Pt3Au [Pm-3m]
functional: r²SCAN
shear modulus: 57 GPa
Young's modulus: 158 GPa

Sc<sub>2</sub>CaTe<sub>3</sub>(01-12) [No. 164]
functional: r²SCAN+rVV10
surface energy: 0.51 J/m²

Nb<sub>3</sub>Sc<sub>11</sub>O<sub>24</sub> [No. 1]
functional: HSE
formation energy: -3.48 eV per atom

Al2Ge4O10(O2) [P-1]
functional: Boltzmann equation in r²SCAN+rVV10
share of the lattice thermal conductivity that is tunnelling between modes at 300 K by the Boltzmann equation in r2SCAN: 2.31 %
ratio of the best direction's lattice thermal conductivity to the worst's at 300 K by the Boltzmann equation in r2SCAN: 5.78
lattice thermal conductivity in its worst direction at 300 K by the Boltzmann equation in r2SCAN: 3.87 W/(m K)
mean width of the phonons, as a share of their frequency, at 300 K by the Boltzmann equation in r2SCAN: 1.39 %
mean lattice thermal conductivity at 300 K by the Boltzmann equation in r2SCAN: 14.25 W/(m K)
mean lattice thermal conductivity in r2SCAN with dispersion forces at 300 K in grains of 20 nm: 4.71 W/(m K)

UMgPb<sub>2</sub>O<sub>6</sub>(11-1) [No. 14]
functional: r²SCAN
remark: perhaps lowered by a distortion
surface energy: 0.55 J/m²

Ti<sub>6</sub>O<sub>2</sub>N [No. 162]
functional: r²SCAN
phonon-limited resistivity at 300 K along the best direction: 80.11 μΩ cm

RuCoMn<sub>6</sub> [No. 65]
functional: r²SCAN
net magnetic moment: 1.11 μB per atom

AlMg<sub>2</sub>AgS<sub>4</sub> [No. 31]
functional: HSE
net magnetic moment: 0.00 μB per atom

Ti2Al3 [P4/m]
functional: r²SCAN
spin polarisation of the current, negative for the minority spin: 0.00 %
lowest plasma frequency of any direction: 3.06 eV
highest plasma frequency of any direction: 3.42 eV
resistivity times mean free path: 16.0 10⁻¹⁶ Ω m²
resistivity times mean free path, along the best axis: 15.7 10⁻¹⁶ Ω m²
resistivity times mean free path, along the worst axis: 16.1 10⁻¹⁶ Ω m²

Fe<sub>3</sub>W<sub>2</sub>Si [No. 194]
functional: r²SCAN+DMFT at 600 K with a fixed double counting
daylight transmittance of a metal's 10 nm film by DMFT: 16 %
paramagnet's gap in DMFT's optics: 0.0 eV
weight of the conductivity under 0.5 eV by DMFT, as a share of the bands': 88 %
absorption coefficient at 5000 nm by DMFT: 33.0 per μm
reflectance at 5000 nm by DMFT: 86 %
solar absorptance of a flat surface by DMFT: 38.5 %

YNi2Ge2 [I4/mmm]
functional: Meep, on r²SCAN
wire-grid extinction ratio at 248 nm: 34.9 dB
wire-grid transmittance at 248 nm: 44 %

YCuTe2 [P2/m]
functional: r²SCAN, harmonic
lowest optical phonon at Γ (negative if imaginary) by r2SCAN: 55 cm⁻¹
highest phonon at Γ without the LO shift by r2SCAN: 182 cm⁻¹
lowest phonon among the waves that double the cell (negative if imaginary) by r2SCAN: 12 cm⁻¹
most imaginary phonon (negative, or 0 if there is none) by r2SCAN: 0 cm⁻¹
top of the phonon spectrum by r2SCAN: 202 cm⁻¹
mean phonon frequency by r2SCAN: 112 cm⁻¹

ordered Rb<sub>1.5</sub>Na<sub>0.5</sub>Te [No. 72]
functional: HSE
computed band gap: 2.53 eV

Hf<sub>3</sub>Sr<sub>2</sub>O<sub>8</sub> [No. 12], gap: own, wavelength: 589, thickness: 500
functional: r²SCAN with independent particles and r²SCAN's gap
spread of the onset of absorption between polarisations: 0.07 eV
absorption coefficient at 589 nm: 0.00 per μm
limiting solar efficiency of a film 500 nm thick: 0.0 %
electronic permittivity by independent particles: 3.74
Abbe number: 34.3

Mn<sub>2</sub>Ra<sub>2</sub>Sb<sub>2</sub>O [No. 194]
functional: r²SCAN+rVV10
volume: 28.7 Å³ per atom

wurtz-stannite HgCu<sub>2</sub>SiS<sub>4</sub>
functional: DD-RSH-CAM with spin-orbit coupling
computed band gap: 2.17 eV

Sn<sub>3</sub>TlTe<sub>4</sub>(201) [No. 65]
functional: r²SCAN+rVV10
surface energy: 0.32 J/m²

Zr<sub>2</sub>PS(0001) [No. 160]
functional: r²SCAN
surface energy: 1.10 J/m²

SnIn<sub>2</sub>Te [No. 122]
functional: r²SCAN+rVV10
formation energy: -0.20 eV per atom

VY<sub>3</sub>O<sub>6</sub> [No. 36]
functional: r²SCAN+U
shear modulus: 64 GPa
Young's modulus: 167 GPa

ZnHf<sub>2</sub>N(0001) [No. 194]
functional: r²SCAN+rVV10
surface energy: 1.97 J/m²

chalcopyrite SnZnP<sub>2</sub> [No. 122], temperature: 900, bands: hse06, carriers: electrons, doping: 19
functional: r²SCAN's bands fitted to HSE06's (with spin-orbit coupling)
band gap of the bands used, in HSE06 with spin-orbit coupling: 1.66 eV

MgRhP [P63/mmc]
functional: r²SCAN+rVV10
volume: 16.4 Å³ per atom

La2Sn2O7 [P21/c], gap: HSE06, wavelength: 589, thickness: 500
functional: an independent-particle absorption spectrum (r²SCAN, shifted to HSE06's gap)
computed height of the onset of absorption above the band gap: 0.23 eV
refractive index at 589 nm: 2.00
birefringence at 589 nm: 0.043

famatinite-type InGa3P4 [I-42m], (102) surface
functional: r²SCAN
ionization potential: 5.52 eV

Cd<sub>2</sub>K<sub>3</sub>SbO<sub>6</sub> [No. 12], temperature: 300, bands: hse06, carriers: electrons, doping: 19
functional: strained cells' stresses (r²SCAN)
longitudinal modulus, as AMSET was given it: 148 GPa

Ag<sub>3</sub>K<sub>2</sub>RbAs<sub>2</sub> [No. 166]
functional: perturbation theory (r²SCAN)
electronic permittivity, as AMSET was given it: 7.3

M'-LuTaO4 [P2/c], no spin
functional: r²SCANh
computed least direct gap: 5.92 eV
density: 9.81 g/cm³
lab value: LuTaO4 (phase not stated): density 9.75 g/cm³

brüggenite (Ca(IO<sub>3</sub>)<sub>2</sub>·H<sub>2</sub>O)
functional: r²SCAN0
computed band gap: 6.33 eV

Rb2CdSnS4 [I-42m], gap: own, wavelength: 589, thickness: 500
functional: r²SCAN
computed height of the onset of absorption above the band gap: 0.03 eV
computed Kane energy of the transition across the least direct gap: 3.91 eV
refractive index at 589 nm: 2.25
birefringence at 589 nm: 0.196

S4N2 [P42nm], (101) surface
functional: r²SCAN
surface energy: 0.06 J/m²

K2SrTi10O22 [Cm], (001) surface
functional: r²SCAN
surface energy: 0.96 J/m²